DFT results

crystal & symmetry & system & theory & remark & result \\
\hline
Mg$_{2}$HfTiN$_{4}$ & P2/m, no. 10 & +0.5% uniaxial strain along [001] & DFT-PBEsol & - & volume 10 Å³/atom \\
CuZn$_{6}$ & Fm$\bar{3}$m, no. 225 & - & PET-MAD-S 1.6 (machine-learned potential) & - & lowest optical phonon at the zone centre (negative if imaginary) 58.62 cm⁻¹ \\
AlB$_{4}$N$_{5}$ & I$\bar{4}$, no. 82 & at 6 GPa & DFT-HSE06 & - & calculated smallest direct gap 6.181 eV \\
LaGaSe2 & Pm & - & mBEEF & - & electron effective mass 0.53 m_e \\
CuAgHgSnSe$_{4}$ & I$\bar{4}$, no. 82 & - & PET-MAD-S 1.6 (machine-learned potential) & - & transverse speed of sound in a polycrystal 1.597 km/s; elastic Debye temperature 179.7 K \\
MgHfO3 & R3c & - & DFT-r2SCAN & - & calculated band gap 5.9 eV \\
In$_{2}$Ga$_{2}$N$_{3}$As & Pmm2, no. 25 & - & DFT (LDA) & doubtful: it includes the strain energy of another functional's geometry & formation energy -0.2 eV/atom \\
Mg5ZnTe6 & P-31m & - & WC & doubtful: it includes the strain energy of another functional's geometry & energy of mixing from MgTe and ZnTe in the P63/mmc structure 14.71 meV/atom \\